r2SCAN run on 4H-SiC in P6₃mc, C-site Cl (ClC), 4H polytype, hexagonal (h) C site, charge +3 finished: chlorine–silicon distance for the 3 closest silicon neighbors = 2.28 angstrom, Cl–Si bond-stretching force constant (3 nearest Si neighbours) = 2.5 eV/Å², distance between Cl and its 4th closest Si neighbour = 2.31 angstrom, bond-stretching force constant k between Cl and its 4th closest Si atom = 2.2 eV/Å²